First-principles data

formula & space group & functional & result \\
\hline
trigonal lithium hexafluorozirconate (Li2ZrF6) & P-31m & r2SCAN0 & calculated smallest direct gap 10.54 eV; ρ 3.76 g/cm3; formation energy ΔE_cp relative to the most competing phases -6 meV atom⁻¹ \\
rhombohedral KRuO4F & R3 & r2SCAN+rVV10 & heat of formation -1.3 eV atom⁻¹ \\
monoclinic Li2Ni2TeO6 & C2/m & r2SCAN+U & V/N 10 Å³/atom \\
Co2F7 & C2/c & r2SCAN+U & heat of formation -1.9 eV atom⁻¹ \\
hexagonal SrRh2Cu3 & P6/mmm & r2SCAN meta-GGA & ρ 8.28 g/cm3; formation energy ΔE_cp relative to the most competing phases 82 meV atom⁻¹; cohesive energy E_c 4.12 eV atom⁻¹; DOS at the Fermi level 0.65 per eV per atom \\
CoTcO4 & I41md & r2SCAN meta-GGA & maximum atomic magnetic moment μ_max 1.05 Bohr magnetons; volume magnetization μ_0M 0.00 T; Fermi-level spin polarization magnitude 0.0 %; FM stabilisation energy against the most favourable competing order -8.6 meV per magnetic atom \\
monoclinic TlVO2F2 & P2_1/m & HSE06 hybrid DFT & calculated E_gap 2.7 eV \\
Li4MnNH3 & Pmmn & r2SCAN+rVV10 & maximum atomic magnetic moment μ_max 2.76 Bohr magnetons; volume magnetization μ_0M 0.00 T; Fermi-level spin polarization magnitude 0.0 % \\
monoclinic FeIrS4 & P2_1/c & r2SCAN meta-GGA & heat of formation -0.4 eV atom⁻¹ \\
tetragonal Ca2Lu2Si2O & I4/mmm & r2SCAN meta-GGA & net spin moment 0.0 μB per atom \\
YNi6Sn6 & P6/mmm & r2SCAN meta-GGA & ρ 8.85 g/cm3; formation energy ΔE_cp relative to the most competing phases 81 meV atom⁻¹; cohesive energy E_c 4.22 eV atom⁻¹; DOS at the Fermi level 0.40 per eV per atom \\
Li3MnFe2F12 & P21212 & a test of r2SCAN+U's magnetic order (no splitting calculated) & mean AM spin splitting at the HSE06 level 0.000 eV \\